K2SrZn2Se4 (No. 12)
functional: DFT-HSE06
mean distance from Se to its nearest neighbour: 2.483 Å

CsCuCdSeS (No. 12)
functional: DFT-r2SCAN
mean distance from Se to its nearest neighbour: 2.259 Å
mean distance from S to its nearest neighbour: 2.144 Å

Sb2SeS3 (No. 8)
functional: HSE06+D3
mean distance from Se to its nearest neighbour: 2.211 Å
mean distance from S to its nearest neighbour: 2.364 Å